Crystal  System  Theory  Remark  Result
amorphous SiO₂ surface bearing 4.1 OH groups per nm²  HfCl4 adsorbed on a full inhibitor layer of octylphosphonic acid (bound by OctPO3H2 + OH* → PC8H18O3* + H2O; 4.1 per nm²), 1.45 nm² cell  transition-state theory on ωB97M-V//r2SCAN+rVV10  not checked against measurements; one patch of a glass that a learned potential made; the slab has a lower form; with estimated vibrations  Arrhenius activation energy for molecular desorption (250 °C) 0.43 eV; log10(k_des/s⁻¹) for molecular desorption at 150 °C 11.3; log10(k_des/s⁻¹) for molecular desorption at 250 °C 12.3; log10(k_des/s⁻¹) for molecular desorption at 350 °C 12.9
bare TiN(100)  reaction Hf(MeCp)2Me2 → C14H19Hf* + H* (by C-H scission, with the H going to the surface's N; Hf(MeCp)2Me2 = dimethylbis(methylcyclopentadienyl)hafnium), 1.78 nm² cell  optB88-vdW//r2SCAN+rVV10  r2SCAN+rVV10 missed its lab check on barriers  Ea from the adsorbed state 1.23 eV; ETS − E(separated reactants) 0.03 eV
amorphous HfO2 with 6.7 OH per nm²  reaction [C2H3O2]* + HfCpCl3 → Cl* + [C2H3O2]Hf(C5H5)Cl2* (HfCpCl3 = trichloro(cyclopentadienyl)hafnium) at a full inhibitor layer of acetic acid (bound by AcOH + OH* → C2H3O2* + H2O; 6.7 per nm²), less one molecule per cell,, 1.19 nm² cell, gas at 10 Pa  transition-state theory on r2SCAN+rVV10  not checked against measurements; an unconfirmed saddle; one patch of a glass that a learned potential made; other bonds change too; with estimated vibrations  log10 of the forward prefactor in s⁻¹ at 250 °C, with the adsorbed state as the initial state 13.1; decadic logarithm of the rate coefficient in s⁻¹ for reaction out of the adsorbed state at 250 °C 1.0
clean (110) surface of tungsten  reaction ZrCl4 → ZrCl3* + Cl* at a full inhibitor layer of butanethiol (bound by BuSH → C4H9S* + ½ H2; 6.1 per nm²), 1.48 nm² cell, gas at 10 Pa  transition-state theory on optB88-vdW//r2SCAN+rVV10  not checked against measurements; from a constrained structure, not a true saddle; the top may be a constrained point on the way into the layer; with estimated vibrations  Arrhenius activation energy of the reaction from the adsorbed state at 250 °C 4.11 eV; decadic logarithm of the rate coefficient in s⁻¹ for reaction out of the adsorbed state at 250 °C -27.5; log10 of the fraction of impinging molecules that react at 250 °C -40.1
bare Ru(10-10)  reaction HfCl4 → HfCl3* + Cl* at a full inhibitor layer of (dimethylamino)trimethylsilane (bound by SiMe3(NMe2) → SiC5H14N* + ½ H2; 2.2 per nm²), less one molecule per cell,, 0.92 nm² cell, gas at 10 Pa  transition-state theory on r2SCAN+rVV10  not checked against measurements; r2SCAN+rVV10's magnetism here may be an artefact; with estimated vibrations  Arrhenius activation energy of the reaction from the adsorbed state at 250 °C 0.27 eV; log10 of the forward prefactor in s⁻¹ at 250 °C, with the adsorbed state as the initial state 13.1; decadic logarithm of the rate coefficient in s⁻¹ for reaction out of the adsorbed state at 250 °C 10.5; log10 of the reverse rate constant in s⁻¹ at 250 °C 9.6; log10 of the forward rate per site in s⁻¹ at 250 °C, ignoring the reverse reaction 4.1